DFT results

## monoclinic Ba2SrCu3O6 (C2/m), +2.4% biaxial strain in the (100) plane
v2-sregTM results
remark: doubtful: the average over energy may be far from the value at the Fermi level itself, and can even change the other way
near-Fermi-level density of states (DOS, window half-width ≈ 0.4 eV): 0.249 states/eV per atom

## orthorhombic Mg2LaYPd2Si4 (C222)
r2SCAN meta-GGA results
near-Fermi-level density of states (DOS, window half-width ≈ 0.4 eV): 0.240 states/eV per atom
maximum phonon frequency at Γ (simulation cell): 447.0 cm^-1
enthalpy of mixing ΔH_mix from the I-4m2 end members MgLaPdSi2 and MgYPdSi2: 9.646 meV/atom

## In2SiSTe2 (Fmm2)
r2SCAN meta-GGA results
near-Fermi-level density of states (DOS, window half-width ≈ 0.4 eV): 0.411 states/eV per atom

## tetragonal Hf3Nb5Ru4 (I4/mmm), +1% uniaxial strain along [001]
v2-sregTM results
near-Fermi-level density of states (DOS, window half-width ≈ 0.4 eV): 0.763 states/eV per atom

## orthorhombic Cu3Rh (Immm)
r2SCAN meta-GGA results
near-Fermi-level density of states (DOS, window half-width ≈ 0.4 eV): 0.794 states/eV per atom
maximum phonon frequency at Γ (simulation cell): 250.7 cm^-1

## orthorhombic Ti4CN (Cmmm)
DFT (PBEsol) results
near-Fermi-level density of states (DOS, window half-width ≈ 0.4 eV): 0.584 states/eV per atom
maximum phonon frequency at Γ (simulation cell): 699.7 cm^-1

## orthorhombic AgIn2NiBi2 (F222)
mBEEF results
near-Fermi-level density of states (DOS, window half-width ≈ 0.4 eV): 0.450 states/eV per atom

## tetragonal BaSrCaRuO6 (I-4)
DFT (PBEsol) results
near-Fermi-level density of states (DOS, window half-width ≈ 0.4 eV): 0.399 states/eV per atom
spin polarisation near the Fermi level: 62.59 %
maximum phonon frequency at Γ (simulation cell): 741.8 cm^-1
maximum spin magnetic moment on a single atom: 1.040 μB

## orthorhombic K2AuBr3Cl (Amm2)
N12 results
near-Fermi-level density of states (DOS, window half-width ≈ 0.4 eV): 0.323 states/eV per atom

## rhombohedral In7As2Bi5 (R3m)
r2SCAN+D3(BJ)-ATM results
near-Fermi-level density of states (DOS, window half-width ≈ 0.4 eV): 0.093 states/eV per atom

## Sc2AsSe (C2/m)
r2SCAN meta-GGA results
near-Fermi-level density of states (DOS, window half-width ≈ 0.4 eV): 0.428 states/eV per atom

## rhombohedral PdIn (R-3m)
WC results
near-Fermi-level density of states (DOS, window half-width ≈ 0.4 eV): 0.357 states/eV per atom

## zinc-blende InBi
DFT (PBEsol) results
near-Fermi-level density of states (DOS, window half-width ≈ 0.4 eV): 0.134 states/eV per atom
GH: 14.53 GPa
VRH Young's modulus: 38.39 GPa
C11: 48.18 GPa
C12: 29.65 GPa
C44: 19.64 GPa

## tetragonal ordered In0.5Ga0.5Sb (P4/nmm)
LDA (VWN) results
near-Fermi-level density of states (DOS, window half-width ≈ 0.4 eV): 0.401 states/eV per atom

## tetragonal Ca2IrInN (P4/mmm)
DFT (PBEsol) results
near-Fermi-level density of states (DOS, window half-width ≈ 0.4 eV): 0.458 states/eV per atom

## monoclinic Ba3HfTi2P6 (C2/m)
HSEsol+SOC results
near-Fermi-level density of states (DOS, window half-width ≈ 0.4 eV): 0.160 states/eV per atom
enthalpy of mixing ΔH_mix from the R-3m end members BaTiP2 and BaHfP2: 9.710 meV/atom